Q: What does RPBE give for a (11-20)-oriented surface of GaAlNP (P3m1, trigonal) (3.5 Å thick layer) (remark: doubtful: it includes the strain energy of another functional's geometry)?
A: The surface formation energy is 0.18 J m-2.

Q: What does PET-OMAD-S (machine-learned potential) give for the (010) surface of PdNiSi2 (Pmn21) (10.7 Å film)?
A: The surface formation energy is 1.78 J m-2.

Task: estimate the PBE result for a (110)-oriented surface of HfPdBi (I4mm, tetragonal) (11.9 Å thick layer).
Answer: surface formation energy 0.98 J m-2

Task: estimate the r2SCAN result for a (110)-oriented surface of ScAlN2 (P4/mmm, tetragonal) (4.3 Å thick layer) (remark: doubtful: it includes the strain energy of another functional's geometry).
Answer: surface formation energy 1.22 J m-2

Task: estimate the BLYP result for the (001) surface of C49 TiSi2 (Cmcm) (8.9 Å film) (remark: doubtful: it includes the strain energy of another functional's geometry).
Answer: surface formation energy 1.02 J m-2

Q: What does PET-OMat-S (machine-learned potential) give for a (100)-oriented surface of MoCrO4 (Cmmm, orthorhombic) (9.7 Å thick layer) (remark: not the ground state)?
A: The surface formation energy is 1.85 J m-2.

Task: estimate the PBE+U result for a (001)-oriented surface of tetragonal scheelite BiVO4 (11.6 Å thick layer).
Answer: surface formation energy 0.44 J m-2

Task: estimate the PET-MAD-S 1.6 (machine-learned potential) result for a (010)-oriented surface of TaVNbWO8 (Imm2, orthorhombic) (10.2 Å thick layer).
Answer: surface formation energy 1.20 J m-2

Task: estimate the PBEsol result for a (001)-oriented surface of B19 WIr (Pmma, orthorhombic) (4.9 Å thick layer) (remark: doubtful: it includes the strain energy of another functional's geometry).
Answer: surface formation energy 2.78 J m-2

Q: What does MACE-MPA-0 (machine-learned potential) give for the (100) surface of HfO2 (P42/nmc) (5.4 Å film)?
A: The surface formation energy is 1.63 J m-2.

Q: What does Vashishta (force field) give for the (10-10) surface of wurtzite InP (P63mc) (14.2 Å film)?
A: The surface formation energy is 0.50 J m-2.
Measurements on InP (F-43m) find a surface energy of 0.86 J/m² ((110) face, fracture surface energy).

Task: estimate the PBE result for a (100)-oriented surface of YNi2B2C (I4/mmm, tetragonal) (7.0 Å thick layer) (remark: doubtful: it includes the strain energy of another functional's geometry).
Answer: surface formation energy 2.35 J m-2

Q: What does PET-OMat-S (machine-learned potential) give for a (100)-oriented surface of perovskite BaZrS3 (14.2 Å thick layer)?
A: The surface formation energy is 0.44 J m-2.

Task: estimate the PBEsol result for the (10-10) surface of NiAs-type NiTe (P63/mmc) (13.8 Å film).
Answer: surface formation energy 0.64 J m-2

Task: estimate the MACE-MPA-0 (machine-learned potential) result for a (100)-oriented surface of CoPdSi2 (P21, monoclinic) (4.6 Å thick layer).
Answer: surface formation energy 1.04 J m-2

Task: estimate the RPBE result for a (110)-oriented surface of LaAu (Pm-3m, cubic) (21.0 Å thick layer) (remark: doubtful: it includes the strain energy of another functional's geometry).
Answer: surface formation energy 0.49 J m-2

Task: estimate the r2SCAN+D3(BJ)-ATM result for a (11-20)-oriented surface of Cd3Hg2S3Se2 (R3m, rhombohedral) (6.4 Å thick layer) (remark: doubtful: it includes the strain energy of another functional's geometry).
Answer: surface formation energy 0.45 J m-2

Task: estimate the PBE result for the (110) surface of FePt2Ni (P4/mmm) (3.8 Å film).
Answer: surface formation energy 2.04 J m-2

Q: What does MACE-MPA-0 (machine-learned potential) give for a (001)-oriented surface of Nb5Sb4 (I4/m, tetragonal) (3.6 Å thick layer)?
A: The surface formation energy is 1.40 J m-2.

Q: What does BLYP give for a (001)-oriented surface of rock-salt HfN (6.7 Å thick layer) (remark: doubtful: it includes the strain energy of another functional's geometry)?
A: The surface formation energy is 1.10 J m-2.

Task: estimate the r2SCAN result for the (100) surface of FeB-type HfSi (Pnma) (10.2 Å film).
Answer: surface formation energy 2.62 J m-2

Q: What does r2SCAN give for the (010) surface of BiSb (P21/m) (11.2 Å film) (remark: doubtful: it includes the strain energy of another functional's geometry)?
A: The surface formation energy is 0.42 J m-2.

Task: estimate the PBE result for a (110)-oriented surface of TiVSi4 (F222, orthorhombic) (4.1 Å thick layer).
Answer: surface formation energy 1.85 J m-2

Q: What does Tersoff (force field) give for a (10-10)-oriented surface of wurtzite GaN (8.3 Å thick layer)?
A: The surface formation energy is 1.83 J m-2.